First-principles data

According to PBEsol, cubic V-W compound VW (Fd-3m, no. 227) (ε_biax = +0.75% in the (111) plane) has a N(E) within ~0.2 eV of EF of 0.880 states/eV per atom, a Fermi-surface average of vF of 5.210 10⁵ m/s, an elastic strain energy of 1.647 meV atom⁻¹ and an average in-plane normal stress (+ tensile, − compressive) of 2.401 GPa.
According to LDA, Y2GeC (R-3m) (on the lattice of Y2SnC) has a N(E) within ~0.2 eV of EF of 0.330 states/eV per atom and a Fermi-surface average of vF of 5.457 10⁵ m/s.
At the LDA level, TaV2C (Cmcm) shows a N(E) within ~0.2 eV of EF of 0.456 states/eV per atom.
According to LDA, orthorhombic InB4P4Sb (Imm2, no. 44) has a N(E) within ~0.2 eV of EF of 0.091 states/eV per atom.
According to HSE06, tetragonal Mg-Zn-In compound Mg3ZnIn2 (P4/mmm, no. 123) has a N(E) within ~0.2 eV of EF of 0.348 states/eV per atom.
According to SCAN+rVV10, tetragonal manganese silver gold sulfide (MnAg2AuS4) (I-42m, no. 121) ((001)-plane biaxial strain: +1%, cell clamped out of plane) has a N(E) within ~0.2 eV of EF of 0.504 states/eV per atom, a spin polarization P close to the Fermi level of 48.37 % and a maximum spin magnetic moment on a single atom of 3.235 Bohr magnetons.
According to SCAN, cubic Li-Ag-Sn compound Li2AgSn (Fm-3m, no. 225) has a N(E) within ~0.2 eV of EF of 0.273 states/eV per atom and a Fermi-surface average of vF of 11.28 10⁵ m/s.
According to PBEsol, Ta2WTi (Fm-3m) has a N(E) within ~0.2 eV of EF of 1.428 states/eV per atom, a Drude plasma energy ħω_p averaged over directions of 7.845 eV and a bulk resistivity × MFP, directional mean of 4.287 10⁻¹⁶ Ω m².
According to r2SCAN+SOC, cubic La-Y-Pd compound LaYPd2 (Fm-3m, no. 225) has a N(E) within ~0.2 eV of EF of 0.638 states/eV per atom and a Fermi-surface average of vF of 6.001 10⁵ m/s.
According to HSE06, tetragonal Ti-Nb-Mo-Zn compound TiNbMoZn (P4mm, no. 99) (-3% strain along [001], no Poisson relaxation) has a N(E) within ~0.2 eV of EF of 0.608 states/eV per atom, a Fermi-surface average of vF of 3.683 10⁵ m/s, an elastic strain energy of 10.20 meV atom⁻¹ and a uniaxial normal stress (compression negative) of -7.372 GPa.
According to r2SCAN+SOC, HfZrNbTe6 (P3m1) (+0.8% biaxial strain in the (0001) plane) has a N(E) within ~0.2 eV of EF of 0.426 states/eV per atom.
At the MS-B86bl level, orthorhombic tungsten diphosphide shows a N(E) within ~0.2 eV of EF of 0.176 states/eV per atom.
At the optB88-vdW level, tetragonal barium phosphide (Ba2P) (I4_1/amd, no. 141) shows a N(E) within ~0.2 eV of EF of 0.700 states/eV per atom.
According to r2SCAN, cubic Sc-Al-Hg compound Sc2AlHg (Fm-3m, no. 225) (constrained to the Sc2AlIn lattice) has a N(E) within ~0.2 eV of EF of 0.744 states/eV per atom and a Fermi-surface average of vF of 3.201 10⁵ m/s.
At the BEEF-vdW level, orthorhombic hafnium molybdenum boride (HfMoB4) (Immm, no. 71) shows a N(E) within ~0.2 eV of EF of 0.272 states/eV per atom.
At the PBEsol level, cubic rhenium germanide (ReGe) (P2_13, no. 198) shows a N(E) within ~0.2 eV of EF of 0.709 states/eV per atom.